{"formula": "4H-SiC", "sg": "P63mc", "case": "Bi on Si's site, on the 2b site with 4 C neighbours at a mean 1.89 Å", "xc": "HSE06", "nearest-neighbor Bi-C distance (charge state +1) [Å]": 2.13, "Bi off-site displacement, q = +1 [Å]": 0.00}
{"formula": "C", "sg": "Fd-3m", "case": "Bi on C's site", "xc": "HSE06", "nearest-neighbor Bi-C distance (charge state +1) [Å]": 1.91, "Bi off-site displacement, q = +1 [Å]": 0.01, "nearest-neighbor Bi-C distance (charge state 0) [Å]": 1.95, "Bi off-site displacement, q = 0 [Å]": 0.05, "nearest-neighbor Bi-C distance (charge state -1) [Å]": 1.98, "Bi off-site displacement, q = -1 [Å]": 0.12}